[DFT (r2SCAN)] 4H-SiC, Mn substitutional on Si, hexagonal Si site, spin moment 2 μB in charge state +1 and 3 μB in charge state 0 (remark: such values missed their lab check): Franck–Condon shift dFC in charge state +1, from the geometry of charge state 0 = 0.34 eV, S (q = +1, from the q = 0 geometry) = 4.7, effective vibrational energy ħΩ of the charge +1 state along the +1/0 configuration coordinate = 64 meV, Franck–Condon shift dFC in charge state 0, from the geometry of charge state +1 = 0.37 eV, S (q = 0, from the q = +1 geometry) = 4.9, effective vibrational energy ħΩ of the charge 0 state along the +1/0 configuration coordinate = 66 meV
[HISS] diamond cubic Si (Fd-3m), interstitial Au, net spin 1 μB at charge 0 and 0 μB at charge -1, in a metastable form at charge 0 (remark: one charge is never the lowest (negative U); from an extrapolated curve; such values missed their lab check): Franck–Condon shift dFC in charge state -1, from the geometry of charge state 0 = 0.72 eV
[DFT (r2SCAN)] α-quartz SiO2 (P3221), interstitial Cu, net spin 1 μB at charge 0 and 0 μB at charge -1, in a metastable form at charge -1 (remark: one charge is never the lowest (negative U); such values missed their lab check): Franck–Condon shift dFC in charge state 0, from the geometry of charge state -1 = 1.39 eV, S (q = 0, from the q = -1 geometry) = 41, effective vibrational energy ħΩ of the charge 0 state along the 0/-1 configuration coordinate = 27 meV, Franck–Condon shift dFC in charge state -1, from the geometry of charge state 0 = 1.44 eV, S (q = -1, from the q = 0 geometry) = 39, effective vibrational energy ħΩ of the charge -1 state along the 0/-1 configuration coordinate = 31 meV
[hybrid DFT (HSE06)] cubic diamond (C), F at a substitutional site, net spin moment: 2 μB for charge -1, 1 μB for charge -2 (remark: such values missed their lab check): Franck–Condon shift dFC in charge state -1, from the geometry of charge state -2 = 0.11 eV, S (q = -1, from the q = -2 geometry) = 1.9, effective vibrational energy ħΩ of the charge -1 state along the -1/-2 configuration coordinate = 55 meV, Franck–Condon shift dFC in charge state -2, from the geometry of charge state -1 = 0.12 eV, S (q = -2, from the q = -1 geometry) = 2.0, effective vibrational energy ħΩ of the charge -2 state along the -1/-2 configuration coordinate = 58 meV
[DD-r2SCAN] beta-Ga2O3, C in an interstitial position, net spin moment: 1 μB for charge -1, 0 μB for charge -2 (remark: such values missed their lab check): Franck–Condon shift dFC in charge state -1, from the geometry of charge state -2 = 1.26 eV, S (q = -1, from the q = -2 geometry) = 26, effective vibrational energy ħΩ of the charge -1 state along the -1/-2 configuration coordinate = 43 meV, Franck–Condon shift dFC in charge state -2, from the geometry of charge state -1 = 1.36 eV, S (q = -2, from the q = -1 geometry) = 26, effective vibrational energy ħΩ of the charge -2 state along the -1/-2 configuration coordinate = 48 meV
[hybrid DFT (HSE06)] ordered Hf0.5Zr0.5O2 (#7), O vacancy, O site, 2 Hf + 2 Zr neighbours at a mean 2.19 Å, net moment 0 μB at charge 0 and 1 μB at charge -1, metastable form at charge 0 (remark: such values missed their lab check): Franck–Condon shift dFC in charge state 0, from the geometry of charge state -1 = 0.85 eV, S (q = 0, from the q = -1 geometry) = 21, effective vibrational energy ħΩ of the charge 0 state along the 0/-1 configuration coordinate = 31 meV, effective vibrational energy ħΩ of the charge -1 state along the 0/-1 configuration coordinate = 30 meV
[hybrid DFT (HSE06)] diamond-cubic Ge (Fd-3m), vacancy of Ge next to interstitial F, net spin 1 μB at charge 0 and 2 μB at charge -1 (remark: the spin is unsure; such values missed their lab check): Franck–Condon shift dFC in charge state 0, from the geometry of charge state -1 = 0.10 eV, S (q = 0, from the q = -1 geometry) = 12, effective vibrational energy ħΩ of the charge 0 state along the 0/-1 configuration coordinate = 9 meV, Franck–Condon shift dFC in charge state -1, from the geometry of charge state 0 = 0.12 eV, S (q = -1, from the q = 0 geometry) = 14, effective vibrational energy ħΩ of the charge -1 state along the 0/-1 configuration coordinate = 9 meV
[HISS] baddeleyite-type HfO2, Br substitutional on O, O site, CN = 3 (Hf), d_avg = 2.08 Å, M = 0 μB (q = +1), 1 μB (q = 0) (remark: from an extrapolated curve; such values missed their lab check): Franck–Condon shift dFC in charge state 0, from the geometry of charge state +1 = 0.81 eV, S (q = 0, from the q = +1 geometry) = 21